First-principles data

When monoclinic (P21/c) Hf0.5Zr0.5O2 with Eu on 6.25% of the cation sites and compensating vacancies on 1.56% of the O sites (stress-free, one quasi-random Hf15Zr15Eu2O63 cell) is calculated with r2SCAN (remark: not checked against measurements), the energy relative to the polar Pca21 phase is -39.7 meV per formula unit.

We ran PBEsol on tetragonal (P42/nmc) HfO2 with Al on 3.12% of the cation sites and H on 1.56% of the anion sites (stress-free, one quasi-random Hf31AlO63H cell) (remark: the same calculation in r2SCAN+rVV10 missed its lab check; the tetragonal cell is distorted, and is tetragonal only on average) and found that its energy relative to the polar Pca21 phase is 52.6 meV per formula unit.

We ran LDA on antipolar orthorhombic (Pbca) Hf0.5Zr0.5O2 with Gd on 12.5% of the cation sites and F on 6.25% of the anion sites (stress-free, one quasi-random Hf14Zr14Gd4O60F4 cell) (remark: not checked against measurements) and found that its energy relative to the polar Pca21 phase is -11.3 meV per formula unit.

When monoclinic (P21/c) Hf0.5Zr0.5O2 with Al on 6.25% of the cation sites and Cl on 3.12% of the anion sites (stress-free, one quasi-random Hf15Zr15Al2O62Cl2 cell) is calculated with PBEsol (remark: not checked against measurements), the energy relative to the polar Pca21 phase is -51.4 meV per formula unit.

When antipolar orthorhombic Pbca ZrO2 with cation fractions of 6.25% yttrium and 6.25% vanadium (stress-free, one quasi-random Zr28Y2V2O64 cell) is calculated with PBEsol (remark: not checked against measurements), the energy relative to the polar Pca21 phase is 5.8 meV per formula unit.

When t-phase Hf0.5Zr0.5O2 (P42/nmc) with 12.5% Tb (cation-site basis) and 3.12% compensating O vacancies (O-site basis) (stress-free, one quasi-random Hf14Zr14Tb4O62 cell) is calculated with HSE06 on r2SCAN+rVV10 geometries (remark: the same calculation in r2SCAN+rVV10 missed its lab check; the tetragonal cell is distorted, and is tetragonal only on average; nearer to cubic than to tetragonal), the energy relative to the polar Pca21 phase is -18.7 meV per formula unit.

We ran LDA on tetragonal (P42/nmc) ZrO2 with K on 6.25% of the cation sites and compensating vacancies on 4.69% of the O sites (stress-free, one quasi-random Zr30K2O61 cell) (remark: the same calculation in r2SCAN+rVV10 missed its lab check; a more distorted form of the stress-free polar phase is lower; the tetragonal cell is distorted, and is tetragonal only on average; nearer to cubic than to tetragonal) and found that its energy relative to the polar Pca21 phase is -72.1 meV per formula unit.

We ran LDA on antipolar orthorhombic Pbca ZrO2 with cation fractions of 3.12% magnesium and 6.25% niobium (stress-free, one quasi-random Zr29Nb2MgO64 cell) (remark: not checked against measurements) and found that its energy relative to the polar Pca21 phase is -12.8 meV per formula unit.